Simulation summary

r²SCAN+rVV10 run on free-standing Hf0.5Zr0.5O2 slab (parent phase: monoclinic P21/c, orientation: (011), cation layers: 8), alternate-plane Hf/Zr ordering, ε_biaxial = -1.5%, bare surfaces (remark: not checked against measurements) finished: surface formation energy (mean of both faces, relative to the equally strained crystal) = 1.9 J/m^2, energy difference ΔE relative to the undeformed monoclinic (P21/c) bulk crystal = 561.1 meV per cation, energy of the corresponding bulk at the same strain with respect to unstrained monoclinic (P21/c) bulk = 16.0 meV per cation, unsigned vacuum potential jump ΔV_vac between opposite faces = 0.13 eV
one-shot HSE06 on r²SCAN+rVV10 orbitals and geometries run on a free-standing (-101) film of 8 cation layers cut from monoclinic (P21/c) HfO2, with 1 × (O replaced by 2 Cl) on each face per 35 Å² cell (remark: not checked against measurements) finished: surface formation energy (mean of both faces, relative to the crystal and free HCl and H2O at 0 K) = 0.5 J/m^2, energy with respect to the bulk monoclinic (P21/c) phase and isolated HCl and H2O molecules at 0 K = 122.6 meV per cation, oxygen-to-chlorine substitution energy of the bare film per O replaced by 2 Cl (reactant HCl, byproduct H2O, negative if favorable) = -2.207 eV, change in ionization potential relative to the bare film (from the bulk VBM, averaged over both surfaces) = 1.94 eV
one-shot HSE06 on r²SCAN+rVV10 orbitals and geometries run on freestanding (101)-oriented tetragonal ZrO2 (P42/nmc) thin film with a thickness of 5 cation layers, orientation given in the axes of a 3.6 × 3.6 × 5.2 Å cell, both faces clean (remark: not checked against measurements) finished: surface formation energy (mean of both faces) = 1.2 J/m^2, total energy relative to the bulk m-phase (P21/c) = 425.8 meV per cation, energy of the parent bulk crystal relative to the bulk monoclinic (P21/c) phase = 96.6 meV per cation
one-shot HSE06 on r²SCAN+rVV10 orbitals and geometries run on freestanding (100)-oriented film of θ-phase Al2O3 (C2/m, 6 cation layers thick), indexed with a = 11.8 Å, b = 2.9 Å, c = 5.6 Å, clean slab biaxially strained by -2% (remark: not checked against measurements) finished: surface formation energy (mean of both faces, relative to the equally strained crystal) = 0.6 J/m^2, energy relative to the bulk α (corundum, R-3c) phase without strain = 163.4 meV per cation, energy of the equally strained crystal that it was cut from relative to the bulk α (corundum, R-3c) phase without strain = 67.9 meV per cation